Computed values

We ran PBE0-D3(BJ)//ωB97X-D3(BJ) on dissociative electron attachment to gas-phase CHF2CHF2 giving CHF2CHF⁻ (a weakly bound complex of fragments) + F (parent molecule: 1,1,2,2-tetrafluoroethane) (remark: not checked against measurements) and found that its thermodynamic energy threshold E_thr at 0 K is 3.24 eV.

When C6H10N3O2⁺(aq) (singlet, protonated at amine N and ring N ×2; ligand, in any protonation state: L-histidinate) is calculated with B3LYP-D4/C-PCM with no outer waters, the N-H bond distance (most positive H) is 1.021 Å and the ZPE correction is 460.3 kJ mol⁻¹.

When the gas-phase reaction Cu(dmap)2 + H2O → Cu(OH)(dmap) + Hdmap (dmap: 1-dimethylamino-2-propoxo) is calculated with r²SCAN-D4//PBE0-D3(BJ) (remark: not checked against measurements; the saddle lies below the separated products; the barrier from the reactants' complex may be much higher), the one-step activation enthalpy at 298 K relative to the separated reactants is -1.8 kJ mol⁻¹.

When an In atom (bonded to 6 O; 2.83 Å from the defect) at interstitial H (charge +1; as a hydroxyl; nearest metals Ga at 2.3 Å, Ga at 2.6 Å, In at 2.8 Å, In at 3.1 Å and In at 3.1 Å) in InGaZnO4 (amorphous, quench rate = 3 K/ps) is calculated with HSE06 on r²SCAN geometries (remark: such values missed their lab check, which had only other elements; a learned potential made the glass), the quadrupole coupling constant C_Q of ¹¹⁵In is -286 MHz.

We ran r²SCAN+rVV10 on a surface O atom (bonded to 5 Mg, and to C of the adsorbate; 0.1 Å above the adsorbate-free surface's top heavy atom) beside intact adsorbed CO2 on pristine MgO(100) (adsorbate coverage of 0.71 per nm²) and found that its smallest bond length d(O–Mg) is 2.20 Å, its maximum O–Mg bond length is 2.24 Å and its r(O_surf–C_ads) is 1.43 Å.

We ran RPBE-D3//r²SCAN+rVV10 on Al(CH3)3 on H-capped Si(110) (one H per top Si) (coverage 0.80 × 10¹⁴ cm⁻², molecular state) (remark: not checked against measurements) and found that its energy of adsorption from one-half of an isolated hexamethyldialuminum molecule is 0.00 eV.

We ran HSE06 on r²SCAN+rVV10 geometries on HfO2 in the polar orthorhombic Pca2_1 phase (stress-free, uniform polarization reversal with oxygen crossing the cation planes, through Pbcm) (remark: not checked against measurements) and found that its polarization switching barrier is 200.1 meV per formula unit.

When an O atom (bonded to 2 Ga and 1 Zn; 3.78 Å from the defect) at an O vacancy holding one H (charge -1; as H on metal; the missing O was bonded to 3 Ga; nearest metals Ga at 1.4 Å, Ga at 1.6 Å, Ga at 2.2 Å, Ga at 3.4 Å and Zn at 3.4 Å) in amorphous Ga-Zn-O with Ga:Zn = 2:1 is calculated with r2SCAN (remark: not checked against measurements; a learned potential made the glass; metals trap two of the electrons, and in HSE06 such forms are almost never as stable as charge +1; without the cell's charged background, about 0.2 eV higher per unit of positive charge; with the core hole its sign may differ), the O 1s binding energy shift in the initial-state approximation, relative to the O mean in the pristine film is -0.37 eV and the ΔEB(O 1s, initial state) with respect to the same site in the defect-free cell is -0.04 eV.

When a surface Co atom (bonded to 7 Si, and to Ti of the adsorbate; 0.4 Å below the adsorbate-free surface's top heavy atom) beside intact adsorbed TiCl4 on pristine CoSi2(111) terminated by a complete Si–Co–Si triple layer (adsorbate coverage of 0.91 per nm²) is calculated with PBEsol ΔSCF on r²SCAN+rVV10 geometries (remark: its lab check passed, but had no case like this; its calibration, in a metal, may not carry over; at best metastable, as a reacted form is lower), the cobalt 2p3/2 electron binding energy below the Fermi level after calibration against a single experimental peak is 778.78 eV.

When the reaction Zn* + NMe3(g) → Zn(NMe3)* at a top Zn atom (originally bonded to 4 Cl) on δ-ZnCl2(100) surface (1.82 nm² surface cell) is calculated with r²SCAN+rVV10 (remark: not checked against measurements), the ΔE_rxn for the ligand-uptake step is -0.93 eV.

We ran HSE06 band edges on the r²SCAN+rVV10 line-up on a shorted capacitor of wurtzite Al0.67Sc0.33N (0001) between Pt(111) electrodes (6 cation planes thick, ordered alloy with zigzag chains of the rarer cation, fcc Pt strained to fit the film, abrupt single-domain model) (remark: this method missed its lab check; the film is so thin that its interfaces distort its middle) and found that its φBn at the interface where P points from the electrode into the film is 2.32 eV, its n-type Schottky barrier with polarisation pointing towards the interface is 2.53 eV, its depth of the valence-band maximum below the electrode Fermi level (P away from the interface) is 1.94 eV and its EF − EV at the interface that the polarisation points towards is 1.73 eV.

We ran r²SCAN+rVV10 on Ir3 cluster on W(110) (lowest-energy geometry found, no chemical reaction with the support) (remark: this method missed its lab check) and found that its cluster binding energy per atom vs. separated adatoms on the surface (positive = bound) is 0.12 eV, its single-atom removal energy, referenced to an isolated adatom on the surface is 0.35 eV, its ΔE per atom relative to bulk metal is -0.30 eV and its per-atom atomisation energy of the adsorbed cluster into gas-phase atoms, leaving the clean slab is 7.88 eV.

We ran r2SCAN on Ag_i diffusion in CuAu-I ordered In0.5Ga0.5As (an ordered alloy, path: the lowest for long-range travel, charge +1) (remark: a rival form or path lies close; not checked against measurements) and found that its minimum eigenvalue of ΔPij = Pij(saddle) − ⟨Pij(ground state)⟩, averaged over orientations, P being the elastic dipole tensor (positive for expansion) is -0.8 eV, its ΔP2 (ΔP1 ≤ ΔP2 ≤ ΔP3), principal values of the saddle-point elastic dipole minus the orientation-averaged ground-state dipole, positive = expansive is 1.5 eV and its largest principal value of the saddle-point elastic dipole tensor relative to the orientationally averaged ground-state dipole tensor (positive for lattice expansion) is 3.0 eV.

We ran r²SCAN+rVV10 on one Nb atom on free-standing monolayer 1H-MoS2 with O in place of one S of the upper face (where it lands from below) and found that its Bader partial charge of niobium is 1.12 e, its atomic moment of niobium by Hirshfeld analysis is 2.61 Bohr magnetons, its total magnetization is 5 Bohr magnetons, its distance of closest approach between Nb and S atoms is 2.37 Å and its distance of closest approach between Nb and Mo atoms is 2.94 Å.

When an interstitial O atom (O_i) in alpha-germanium monoselenide is calculated with r²SCAN+rVV10 with HSE06 band edges (remark: a lower state may be missing; unreliable, as a larger cell changes the relaxation energy greatly), the Franck-Condon shift dFC for capture of a hole by a center of charge -2 is 0.56 eV.

When the reaction Mo(NMe2)4 → MoC8H24N4* (in which the surface's N-Si bond parts; Mo(NMe2)4 = tetrakis(dimethylamido)molybdenum) on a-Si3N4 with 4.3 NH2/nm² and 4.3 NH/nm² (surface cell area 1.16 nm², p = 10 Pa) is calculated with transition-state theory on HSE06-D3(BJ)//r²SCAN+rVV10 (remark: r2SCAN+rVV10 missed its lab check on sticking probabilities; a structure isn't fully relaxed; its edge-sharing tetrahedra may be unusually reactive; one patch of a glass that a learned potential made; other bonds change too; the adsorbed and transition states count from slightly different forms of the surface; the slab has a lower form; with estimated vibrations), the common logarithm of the net per-site reaction rate in s⁻¹ at 150 °C, competition from other reactions ignored is -10.4, the common logarithm of the net per-site reaction rate in s⁻¹ at 250 °C, competition from other reactions ignored is -9.0, the common logarithm of the net per-site reaction rate in s⁻¹ at 350 °C, competition from other reactions ignored is -7.9 and the common logarithm of the net per-site reaction rate in s⁻¹ at 450 °C, competition from other reactions ignored is -7.4.

We ran HSE06 on r²SCAN+rVV10 geometries on a substrate-free Hf0.5Zr0.5O2 film 4 cation layers thick, cut parallel to the (110) plane of the tetragonal P42/nmc crystal (indices based on a 3.6 × 3.6 × 5.2 Å unit cell, Hf and Zr ordered on alternate planes, no adsorbates, symmetry fixed) (remark: not checked against measurements) and found that its E(parent bulk) − E(monoclinic P21/c bulk) is 124.8 meV per cation.

We ran PBE0-D3(BJ)//ωB97X-D3(BJ) on gaseous Ir(OH)2⁺ (singlet, cation of: dihydroxoiridium) and found that its electronic energy difference (triplet minus singlet) is 0.18 eV and its electronic energy difference E(quintet) − E(singlet) is 0.43 eV.

We ran r²SCAN ΔSCF on r²SCAN+rVV10 geometries on a Cl atom (in a molecule with no bond to the surface; bonded to 3 F) of intact adsorbed ClF3 on amorphous SiO2 with 4.1 OH per nm² (coverage 0.69 per nm²) (remark: not checked against measurements; one small patch, and a learned potential made the glass; the surface is metastable, as it has a lower form) and found that its initial-state contribution to the chlorine 2p3/2 chemical shift from chlorine with 3 bonded fluorine neighbours in ClF3 vapour is 0.02 eV.

We ran r²SCAN+rVV10 on W adatom (single atom) on defect-free freestanding graphene (remark: not checked against measurements; assumes that the spin changes freely) and found that its cross-layer diffusion barrier starting at the landing site is 5.72 eV.

When a C atom (bonded to 3 H and C; C-C 1.52 Å) of intact adsorbed GaEt3 on pristine RuAl(110) (adsorbate coverage of 1.00 per nm²) is calculated with r²SCAN+rVV10 (remark: partly dissociated, with a bond stretched by over 18%; at best metastable, as a reacted form is lower), the smallest bond length d(C–H) is 1.09 Å, the maximum C–H bond length is 1.13 Å and the vertical offset Δz from the highest non-H atom of the pre-adsorption surface is 2.7 Å.

We ran r²SCAN+rVV10 on a wurtzite-phase AlN (0001) layer between two grounded O-terminated IrO2 (101) contacts (8 cation planes thick, rutile IrO2 strained to fit the film, single domain, planes counted from the interface that the polarization points away from) (remark: not checked against measurements; an electrode reconstructed; an interface reacted) and found that its g(EF) for cation layer 7 is 0.0026 per eV per cation and its g(EF) for cation layer 8 is 0.0081 per eV per cation.

When Ca incorporated on the Sn sublattice (Ca_Sn) in tetragonal rutile stannic oxide (q = -2, w/o free-carrier scattering, directional avg.) is calculated with HSE06 (partly with r²SCAN force constants) + T-matrix and Boltzmann transport (remark: the same calculation in r2SCAN missed its lab check on dopants that give free carriers; the defect's scattering is probably a little low), the 300 K lattice thermal conductivity at a defect density of 1E17 cm-3 is 47.7 W/m-K, the phonon heat conductivity for 1 × 10¹⁸ defects per cubic centimetre at 300 K is 47.6 W/m-K, the κL at 300 K with 1 × 10¹⁹ defects/cm³ is 46.4 W/m-K, the κ_latt(300 K) at a defect concentration of 1×10²⁰ cm⁻³ is 38.4 W/m-K and the κph (T = 300 K, n_def = 1 × 10²¹ cm⁻³) is 20.1 W/m-K.

We ran RPBE + a Boltzmann size-effect model on the Li-Ag-Al compound LiAg2Al (space group Fm-3m, cubic) (single-crystalline, specularity parameter p = 0, average over crystal orientations) (remark: not checked against measurements; its bulk resistivity comes from a calculation that missed its lab check) and found that its ρ_film (5 nm, 295 K) is 13.5 μΩ·cm, its ρ_film (10 nm, 295 K) is 9.61 μΩ·cm, its ρ_film (20 nm, 295 K) is 7.47 μΩ·cm and its ρ_film (50 nm, 295 K) is 6.12 μΩ·cm.